{"formula": "TaRuBe", "sg": "P-62m", "xc": "DFT-r2SCAN", "imaginary part of the interband dielectric function at 3 eV": 25, "imaginary part of the interband dielectric function at 5 eV": 14}
{"formula": "Pd5Ga", "sg": "#12", "xc": "DFT-r2SCAN", "imaginary part of the interband dielectric function at 0.5 eV": 83, "imaginary part of the interband dielectric function at 0.75 eV": 53, "imaginary part of the interband dielectric function at 1 eV": 42, "imaginary part of the interband dielectric function at 1.25 eV": 32, "imaginary part of the interband dielectric function at 1.5 eV": 26, "imaginary part of the interband dielectric function at 2 eV": 18}
{"formula": "BaPdZnSn2", "sg": "#119", "xc": "DFT-r2SCAN", "imaginary part of the interband dielectric function at 0.5 eV": 48, "imaginary part of the interband dielectric function at 0.75 eV": 18, "imaginary part of the interband dielectric function at 1 eV": 12, "imaginary part of the interband dielectric function at 1.25 eV": 8.5, "imaginary part of the interband dielectric function at 1.5 eV": 10, "imaginary part of the interband dielectric function at 2 eV": 18}
{"formula": "ScTi2V", "sg": "#123", "xc": "DFT-r2SCAN", "imaginary part of the interband dielectric function at 3 eV": 19, "imaginary part of the interband dielectric function at 5 eV": 6.5}
{"formula": "Y3ThP4", "sg": "#65", "xc": "DFT-r2SCAN", "imaginary part of the interband dielectric function at 3 eV": 9.5, "imaginary part of the interband dielectric function at 5 eV": 9.2}
{"formula": "CrMn2Rh", "sg": "#123", "xc": "DFT-r2SCAN", "imaginary part of the interband dielectric function at 3 eV": 17, "imaginary part of the interband dielectric function at 5 eV": 11}
{"formula": "Ba2MgAu4Sn3", "sg": "#115", "xc": "DFT-r2SCAN", "imaginary part of the interband dielectric function at 0.5 eV": 47, "imaginary part of the interband dielectric function at 0.75 eV": 29, "imaginary part of the interband dielectric function at 1 eV": 24, "imaginary part of the interband dielectric function at 1.25 eV": 18, "imaginary part of the interband dielectric function at 1.5 eV": 16, "imaginary part of the interband dielectric function at 2 eV": 20}
{"formula": "YSc5Ga6", "sg": "#71", "xc": "DFT-r2SCAN", "imaginary part of the interband dielectric function at 0.5 eV": 13, "imaginary part of the interband dielectric function at 0.75 eV": 18, "imaginary part of the interband dielectric function at 1 eV": 28, "imaginary part of the interband dielectric function at 1.25 eV": 43, "imaginary part of the interband dielectric function at 1.5 eV": 37, "imaginary part of the interband dielectric function at 2 eV": 27}
{"formula": "YPdCuGa2", "sg": "#119", "xc": "DFT-r2SCAN", "imaginary part of the interband dielectric function at 0.5 eV": 73, "imaginary part of the interband dielectric function at 0.75 eV": 45, "imaginary part of the interband dielectric function at 1 eV": 29, "imaginary part of the interband dielectric function at 1.25 eV": 20, "imaginary part of the interband dielectric function at 1.5 eV": 12, "imaginary part of the interband dielectric function at 2 eV": 4.9}
{"formula": "Sr3Pt3Zn", "sg": "#63", "xc": "DFT-r2SCAN", "imaginary part of the interband dielectric function at 3 eV": 8.1, "imaginary part of the interband dielectric function at 5 eV": 5.5}
{"formula": "Y8CSe3S4", "sg": "R-3m", "xc": "DFT-r2SCAN", "imaginary part of the interband dielectric function at 0.5 eV": 42, "imaginary part of the interband dielectric function at 0.75 eV": 31, "imaginary part of the interband dielectric function at 1 eV": 25, "imaginary part of the interband dielectric function at 1.25 eV": 14, "imaginary part of the interband dielectric function at 1.5 eV": 7.2, "imaginary part of the interband dielectric function at 2 eV": 3.9}
{"formula": "Zr5Ru4Au", "sg": "#123", "xc": "DFT-r2SCAN", "imaginary part of the interband dielectric function at 3 eV": 17, "imaginary part of the interband dielectric function at 5 eV": 13}
{"formula": "Ba2Pt4CuIn3", "sg": "#115", "xc": "DFT-r2SCAN", "imaginary part of the interband dielectric function at 0.5 eV": 70, "imaginary part of the interband dielectric function at 0.75 eV": 37, "imaginary part of the interband dielectric function at 1 eV": 35, "imaginary part of the interband dielectric function at 1.25 eV": 21, "imaginary part of the interband dielectric function at 1.5 eV": 18, "imaginary part of the interband dielectric function at 2 eV": 12}
{"formula": "Mg8IrPt2", "sg": "#12", "xc": "DFT-r2SCAN", "imaginary part of the interband dielectric function at 3 eV": 9.8, "imaginary part of the interband dielectric function at 5 eV": 3.7}
{"formula": "ScZrPdZn", "sg": "P4mm", "xc": "DFT-r2SCAN", "imaginary part of the interband dielectric function at 0.5 eV": 59, "imaginary part of the interband dielectric function at 0.75 eV": 59, "imaginary part of the interband dielectric function at 1 eV": 45, "imaginary part of the interband dielectric function at 1.25 eV": 31, "imaginary part of the interband dielectric function at 1.5 eV": 22, "imaginary part of the interband dielectric function at 2 eV": 16}
{"formula": "Mg4Ir2GeSi", "sg": "#187", "xc": "DFT-r2SCAN", "imaginary part of the interband dielectric function at 0.5 eV": 1.8, "imaginary part of the interband dielectric function at 0.75 eV": 1.3, "imaginary part of the interband dielectric function at 1 eV": 11, "imaginary part of the interband dielectric function at 1.25 eV": 16, "imaginary part of the interband dielectric function at 1.5 eV": 15, "imaginary part of the interband dielectric function at 2 eV": 13}